With r2SCAN, we obtain for the Zn$_2$SiO$_4$-III (210) surface (Pnma) a specific surface energy of 0.8 J/m^2.
With the RPA on the rivals' mixture (on r2SCAN's orbitals), we obtain for CaC$_2$ (Cmcm) a RPA energy relative to competing phases of 203 meV per atom.